Computed values

| compound | space group | system | method | remark | result |
|---|---|---|---|---|---|
| trigonal MoReS₃Se | #156 | - | vdW-DF-C09 | - | net magnetic moment 0.05 μB/atom |
| hexagonal YHf₂Zr | #187 | - | PBEsol | - | lattice constant a 3.242 Å; lattice constant c 10.34 Å; density 9.476 g/cm³; mean distance to the nearest neighbour 3.128 Å; shortest distance from Y to its first shell of neighbours 3.242 Å; longest distance from Y to its first shell of neighbours 3.294 Å |
| rhombohedral antimony | #166 | +1% uniaxial deformation along [112̄0] | PBE | - | lowest optical phonon at the zone centre (negative if imaginary) 97.65 cm⁻¹ |
| rhombohedral TiBiRu₂O₆ | #146 | +2% equibiaxial strain in (112̄0) | PBEsol | - | lattice constant c 15.45 Å; density 7.923 g/cm³; mean distance to the nearest neighbour 2.006 Å; shortest distance from Bi to its first shell of neighbours 2.193 Å; longest distance from Bi to its first shell of neighbours 2.270 Å; strain normal to the (11-20) plane -3.063 % |
| In2Ga3AlP6 | P3m1 | - | HSE06@PBE | - | computed band gap 1.54 eV |
| orthorhombic MnFe₂Co | #47 | -1.5% uniaxial deformation along [100] | PBE | - | net magnetic moment 2.02 μB/atom |
| trigonal InAs₂AlN₄ | #156 | - | PBEsol+SOC | - | density of states within about 0.2 eV of the Fermi level 0.118 states/eV per atom |
| rhombohedral Ga₂NSb | #160 | - | CHGNet 0.3.0 (machine-learned potential) | doubtful: it relaxed to a cell whose proportions differ from the given one's by over 8% | volume 18.5 Å³/atom |
| Mn2FeZnC | P4/mmm | +0.8% uniaxial strain along [001] | PBE | - | lattice constant a 3.870 Å; lattice constant c 3.785 Å; density 7.122 g/cm³; mean distance to the nearest neighbour 2.072 Å; shortest distance from C to its first shell of neighbours 1.892 Å; longest distance from C to its first shell of neighbours 1.935 Å |
| trigonal InGaAl₂P₄ | #156 | +3% equibiaxial strain in (0001) | PBEsol | - | energy relative to the unstrained cell 19.67 meV/atom; mean in-plane stress, positive in tension 4.715 GPa |
| ScAlAs2 | P4/mmm | - | SevenNet-l3i5 (machine-learned potential) | - | lowest optical phonon at the zone centre (negative if imaginary) 53.18 cm⁻¹ |
| monoclinic Ge₄S₂SeTe | #6 | +3% equibiaxial strain in (001) | HSE06@PBE | - | computed band gap 1.24 eV |